Computed values

Ga3AlAs4 in #160
functional: DFT (PBE)
hole mass (harmonic mean over directions): 0.076 m_e